Computed values

We ran a mean-field microkinetic model on rev-vdW-DF2 (worse than guessing on published processes) on thermal ALD of Ni2Al3 on Al-terminated Ni2Al3(10-11) from Ni(iPr-dad)2, then AlI3, then H2 (doses: 10 Pa for 2 s then 100 Pa for 10 s then 100 Pa for 10 s, with 5 s purges, iPr-dad: 1,4-diisopropyl-1,4-diazabutadiene) (remark: this model missed its lab check; the precursor already loosens a ligand as it lands; the model has no sink for the precursor's carbon, so any that stays limits growth; no growth of Ni2Al3, with solid AlN favoured; that may be false, as this functional puts deposition too far uphill; not yet steady) and found that its net growth per cycle (GPC) of Al at 300 °C is 0.00 atoms/nm² and its net growth per cycle (GPC) of Ni at 300 °C is 0.00 atoms/nm².